First-principles data

Formula & Functional & Remark & Result \\
\hline
chalcopyrite CuInTe2 (110) with a monoclinic BeP2 (110) overlayer & r²SCAN+rVV10 & - & work per unit area to separate the interface into two free surfaces 0.762 J/m2; minimum atom–atom distance between film and substrate 2.21 Å; interface dipole barrier 0.781 eV \\
cubic RbI (100) with a cubic NaBr (100) overlayer & r²SCAN+rVV10 & - & work per unit area to separate the interface into two free surfaces 0.181 J/m2; minimum atom–atom distance between film and substrate 3.26 Å; interface dipole barrier 0.377 eV \\
cubic Ge (100) with a tetragonal HfO2 (001) overlayer & r²SCAN+rVV10 & - & work per unit area to separate the interface into two free surfaces 0.821 J/m2; minimum atom–atom distance between film and substrate 1.94 Å; interface dipole barrier -0.139 eV \\
PtSi deposited on GaAs (110) & r²SCAN with HSE06 band edges & this method failed a lab check: a barrier's change between two contacts on one III–V crystal; this method failed a lab check: a barrier's change between two nitrides or other such compounds on Si or Ge & Schottky barrier to the conduction band 0.652 eV; Schottky barrier to the valence band 0.574 eV \\